| formula | symmetry | system | method | remark | result |
|---|---|---|---|---|---|
| (110) ZrSnS4 surface | Imma | thickness t = 7.7 Å | PBEsol | - | mean distance to the nearest neighbour 2.442 Å; distance between the film's outermost nuclei 5.974 Å; shortest distance between two atoms 2.398 Å |
| Na3As | P6_3/mmc | neutral Na-on-As antisite (Na_As), 24-atom supercell, Na-rich conditions | optB88-vdW | doubtful: it includes the strain energy of another functional's geometry | defect formation energy 1.92 eV |
| vacancy-ordered double perovskite Cs2PtI6 | - | Te at the I position (Te_I), Te doping level: 4.17% | r²SCAN | - | lattice constant a 11.54 Å; mean distance from the doped site to its nearest neighbour 2.653 Å; change in volume per atom -0.636 % |
| cubic double perovskite Ba2ZnWO6 | - | neutral vacancy on the O sublattice (V_O), supercell size: 40 atoms | r²SCAN | - | theoretical widest gap near the Fermi level 1.709 eV; theoretical gap between filled and empty levels 1.306 eV |
| Y2CoGa8 | P4/mmm | In at the Ga position (In_Ga) (site 3 of 3), In doping level: 12.5% | LDA | - | density of states within about 0.4 eV of the Fermi level 0.340 states/eV per atom |
| ScGe2SbTe5 | P3m1 | Pb at the Sb position (Pb_Sb), 1 of 4 replaced | LDA | doubtful: it includes the strain energy of another functional's geometry | substitution energy -0.26 eV |
| NaLiI6O16 | P-4 | - | PBE | - | theoretical widest gap near the Fermi level 3.095 eV; theoretical gap between filled and empty levels 3.095 eV |
| (11-20) ordered Cd0.5Zn0.5Te surface | R3m | thickness t = 8.8 Å | PBEsol+D3(BJ) | - | electron affinity 3.46 eV |
| ordered TiSi0.875Ge0.125 | C2/m | As at the Si position (As_Si) (site 3 of 4), 1 of 14 replaced | PBEsol | - | substitution energy -0.01 eV |
| (110) TiRhCoAl surface | P4mm | thickness t = 4.2 Å | PET-OMat-S (machine-learned potential) | - | surface energy 1.76 J/m2 |
| Fe2Co6PdPtNi6 | I-42m | - | PET-OMat-S (machine-learned potential) | - | bulk modulus 177 GPa |
| (010) HfZr2TiN2 surface | Amm2 | thickness t = 3.8 Å | PBE | - | mean distance to the nearest neighbour 2.149 Å; distance between the film's outermost nuclei 2.875 Å; shortest distance between two atoms 2.110 Å |
| CuCo4AlSe8 | F-43m | As at the Se position (As_Se) (next to 3 Co and 1 Cu), As doping level: 12.5% | PBE | - | lattice constant a 10.13 Å; mean distance from the doped site to its 4 nearest neighbours 2.383 Å; change in volume per atom -0.489 % |
| GaAl2AsP2 | Imm2 | - | r²SCAN | - | shear modulus (Hill average) 50.71 GPa; Young's modulus (Hill average) 126.8 GPa |
| (100) Y2ScInN4 surface | I4/mmm | thickness t = 7.2 Å | PBE | - | electron affinity 3.22 eV |
| ordered Ge0.375Si0.625 | P3m1 | neutral vacancy on the Ge sublattice (V_Ge) (site 3 of 3), 32-atom supercell, Ge-rich conditions | PBEsol | - | defect formation energy 3.00 eV |
| HfSSe | P3m1 | 2D sheet, 1 monolayer | PBE+D3(BJ) | - | electron affinity 5.00 eV |
| KO4Cl | Pnma | (001) surface, 10.9 Å film | PBEsol | - | electron affinity 1.75 eV |
| WHfSe4 | Cm | 2D sheet, layer count 2 | r²SCAN+D3(BJ) | - | mean distance to the nearest neighbour 2.572 Å; height between the outermost atoms 9.924 Å; mean spacing of the layers 6.463 Å |
| MnP | - | (100)-cut slab, t ≈ 8 Å, outermost P atoms replaced with As | LDA | - | work function 4.70 eV |
| Sn2CGe | Pmn2_1 | N at the C position (N_C), 1 of 8 replaced | r²SCAN | - | density of states within about 0.4 eV of the Fermi level 0.130 states/eV per atom |
| YSc3O6 | R3 | - | SevenNet-0 (machine-learned potential) | - | energy of formation -3.51 eV/atom |
| (11-20) GaAl2PAs2 surface | P3m1 | thickness t = 7.9 Å | HSE06@PBE | - | electron affinity 3.96 eV |
| Al4HfZrC5 | R3m | neutral vacancy on the Al sublattice (V_Al) (site 1 of 4), 33-atom simulation cell, with respect to the elemental phases | PBEsol | - | defect formation energy 5.87 eV |